Computed values

Q: What does RPBE on rescaled rev-vdW-DF2 geometries give for interstitial Si in the subsurface of Al-terminated Al3Ti(110) (1.4 Si atoms/nm², most stable site up to 2.15 Å deep) (remark: the same calculation in rev-vdW-DF2 missed its lab check on pure metals; metastable, as a structure with a displaced host atom lies over 1 eV lower)?
A: The absorption energy (Si taken from solid Si, negative if exothermic) is 1.42 eV.

Task: estimate the r²SCAN+rVV10 on rescaled rev-vdW-DF2 geometries result for interstitial S in the subsurface of Si-terminated ZrSi2(021) (axes c < a < b, 1.6 S atoms/nm², most stable site 2.58 to 5.16 Å deep) (remark: the same calculation in rev-vdW-DF2 missed its lab check on pure metals; metastable, as a structure with a displaced host atom lies over 1 eV lower).
Answer: absorption energy (S taken from gaseous H2S minus H2, negative if exothermic) 4.49 eV and energy relative to S on the surface 6.60 eV

Task: estimate the RPBE on rescaled rev-vdW-DF2 geometries result for an interstitial N atom beneath the Nb(110) surface (1.6 N atoms/nm², most stable site 2.15 to 4.3 Å deep) (remark: the same calculation in rev-vdW-DF2 missed its lab check on pure metals).
Answer: absorption energy (N taken from gaseous NH3 minus 3/2 H2, negative if exothermic) -1.24 eV and energy relative to N on the surface 0.19 eV

Task: estimate the RPBE on rescaled rev-vdW-DF2 geometries result for an interstitial B atom beneath the W(100) surface (1.2 B atoms/nm², most stable site up to 2.15 Å deep) (remark: the same calculation in rev-vdW-DF2 missed its lab check on pure metals; a host atom moved far off its site).
Answer: absorption energy (B taken from gaseous BH3 minus 3/2 H2, negative if exothermic) -0.53 eV and energy relative to B on the surface 1.72 eV

Q: What does BEEF-vdW on rescaled rev-vdW-DF2 geometries give for subsurface interstitial S under the Ru(10-10) surface (1.4 S atoms/nm², most stable site 2.15 to 4.3 Å deep) (remark: the same calculation in rev-vdW-DF2 missed its lab check on pure metals; metastable, as a structure with a displaced host atom lies lower)?
A: The absorption energy (S taken from gaseous H2S minus H2, negative if exothermic) is 3.61 eV and the energy relative to S on the surface is 6.17 eV.

Q: What does rev-vdW-DF2 give for subsurface interstitial C under the Al-terminated Al3Ta(110) surface (1.4 C atoms/nm², most stable site up to 2.15 Å deep) (remark: this method missed its lab check on pure metals)?
A: The absorption energy (C taken from gaseous CH4 minus 2 H2, negative if exothermic) is 1.91 eV and the energy relative to C on the surface is -0.74 eV.

Q: What does BEEF-vdW on rescaled rev-vdW-DF2 geometries give for subsurface interstitial F under the Si-terminated hexagonal MoSi2(10-11) surface (1.4 F atoms/nm², most stable site 2.15 to 4.3 Å deep) (remark: the same calculation in rev-vdW-DF2 missed its lab check on pure metals; metastable, as a structure with a displaced host atom lies lower)?
A: The absorption energy (F taken from gaseous HF minus ½ H2, negative if exothermic) is 3.73 eV and the energy relative to F on the surface is 4.95 eV.

Task: estimate the r²SCAN+rVV10 on rescaled rev-vdW-DF2 geometries result for N at a subsurface interstitial site of the C54-phase TiSi2(131) surface terminated by both Si and Ti (axes a < b < c, 1.4 N atoms/nm², most stable site 2.15 to 4.3 Å deep) (remark: the same calculation in rev-vdW-DF2 missed its lab check on pure metals).
Answer: absorption energy (N taken from gaseous NH3 minus 3/2 H2, negative if exothermic) 1.32 eV and energy relative to N on the surface 2.06 eV

Q: What does BEEF-vdW on rescaled rev-vdW-DF2 geometries give for interstitial H in the subsurface of Si/Ti-terminated TiSi(210) (axes b < c < a, 1.0 H atoms/nm², most stable site 2.15 to 4.3 Å deep) (remark: the same calculation in rev-vdW-DF2 missed its lab check on pure metals)?
A: The absorption energy (H taken from gaseous ½ H2, negative if exothermic) is 0.29 eV and the energy relative to H on the surface is 0.37 eV.

Task: estimate the BEEF-vdW on rescaled rev-vdW-DF2 geometries result for subsurface interstitial H under the stepped Rh(211) surface (1.4 H atoms/nm², most stable site 2.15 to 4.3 Å deep).
Answer: absorption energy (H taken from gaseous ½ H2, negative if exothermic) 0.46 eV

Q: What does r²SCAN+rVV10 on rescaled rev-vdW-DF2 geometries give for interstitial P in the subsurface of Si-terminated NbSi2(10-12) (1.0 P atoms/nm², most stable site up to 2.15 Å deep) (remark: the same calculation in rev-vdW-DF2 missed its lab check on pure metals; a host atom moved far off its site; metastable, as a structure with a displaced host atom lies over 1 eV lower)?
A: The absorption energy (P taken from gaseous PH3 minus 3/2 H2, negative if exothermic) is 2.39 eV and the energy relative to P on the surface is 3.81 eV.